First-principles data

According to DFT-r2SCAN, the (10-10) trigonal Ti-Pd-In compound Ti₃Pd₄In₂ surface (P-3m1) (3.8 Å thick layer) has a surface energy of 1.55 J/m². According to DFT-r2SCAN, the (001) marcasite-type RuN₂ surface (5.3 Å thick layer) has a surface energy of 1.58 J/m². At the DFT-r2SCAN level, the (010) monoclinic Hf-Co-Au compound Hf₂CoAu surface (P2₁/m) (6.2 Å thick layer) shows a surface energy of 2.13 J/m². At the PET-MAD-S 1.6 (machine-learned potential) level, the (110) triclinic SrPS₄ surface (P-1) (10.8 Å thick layer) shows a surface energy of 0.06 J/m². At the DFT-HSE06 level, the (100) tetragonal Ag-Cu compound Ag₃Cu surface (P4/nmm) (5.7 Å thick layer) (remark: doubtful: it includes the strain energy of another functional's geometry) shows a surface energy of 0.96 J/m². At the DFT-PBEsol level, the (110) surface of Ta3W5 (P4/mmm) (4.5 Å film) shows a surface energy of 3.29 J/m². At the AM05 level, the (110) face of cubic magnesium ruthenium rhodium silicide (MgRuRhSi) (F-43m) (6.3 Å thick layer) (remark: doubtful: it includes the strain energy of another functional's geometry) shows a surface energy of 2.07 J/m². At the DFT-r2SCAN level, the (11-20) rhombohedral V-Cr compound V₃Cr₄ surface (R3m) (8.1 Å thick layer) shows a surface energy of 3.21 J/m². At the DFT-HSE06 level, the (11-20) face of trigonal zirconium niobium molybdenum nitride (ZrNb₂MoN₄) (P3m1) (4.5 Å thick layer) (remark: doubtful: it includes the strain energy of another functional's geometry) shows a surface energy of 2.23 J/m². At the MACE-MPA-0 (machine-learned potential) level, the (101) face of tetragonal titanium selenide (Ti₅Se₄) (I4/m) (12.9 Å thick layer) shows a surface energy of 1.17 J/m². According to DFT-r2SCAN, the (11-20) surface of RhAl3 (P63/mmc) (4.3 Å film) has a surface energy of 1.46 J/m². According to r²SCAN+SOC, the (311) cubic Pt-In compound PtIn₂ surface (Fm-3m) (3.8 Å thick layer) (remark: doubtful: it includes the strain energy of another functional's geometry) has a surface energy of 1.10 J/m². According to DFT-r2SCAN, the (001) face of cubic titanium selenide (TiSe₂) (Fd-3m) (5.0 Å thick layer) has a surface energy of 0.36 J/m². At the DFT (LDA) level, the (100) surface of HfTiN2 (C2/m) (13.9 Å film) (remark: doubtful: it includes the strain energy of another functional's geometry) shows a surface energy of 3.27 J/m². According to DFT-PBEsol, the (001) surface of AgCu (Cmmm) (6.9 Å film) has a surface energy of 1.42 J/m². According to DFT-PBEsol, the (100) face of paratellurite (TeO₂) (12.1 Å thick layer) has a surface energy of 0.47 J/m². According to DFT-r2SCAN, the (110) face of cubic strontium gold antimonide (Sr₂AuSb) (Fm-3m) (11.0 Å thick layer) has a surface energy of 0.57 J/m². According to DFT-r2SCAN, the (10-10) face of rhombohedral magnesium palladium fluoride (MgPdF₆) (R-3) (7.2 Å thick layer) has a surface energy of 1.34 J/m². According to PET-MAD-S 1.6 (machine-learned potential), the (11-20) rhombohedral Cu-Zn compound Cu₆Zn surface (R-3) (10.1 Å thick layer) has a surface energy of 1.79 J/m². At the DFT-PBEsol level, the (010) face of monoclinic strontium manganese fluoride (SrMn₂F₆) (C2/m) (8.1 Å thick layer) (remark: not the ground state) shows a surface energy of 0.38 J/m². According to DFT-PBEsol, the (010) monoclinic Ga₃Al₂PAs₄ surface (Cm) (8.0 Å thick layer) has a surface energy of 0.77 J/m². According to DFT-PBEsol, the (100) triclinic Pd-Ni compound Pd₁₃Ni₂ surface (P-1) (9.3 Å thick layer) has a surface energy of 1.99 J/m². At the DFT-r2SCAN level, the (001) monoclinic Ta-Nb-W-Mo compound TaNbWMo₃ surface (P2₁/m) (8.5 Å thick layer) shows a surface energy of 3.49 J/m². At the HSE12 level, the (10-11) trigonal Rh-Pt-Ga compound RhPt₂Ga₂ surface (P-3m1) (8.8 Å thick layer) (remark: doubtful: it includes the strain energy of another functional's geometry) shows a surface energy of 1.60 J/m².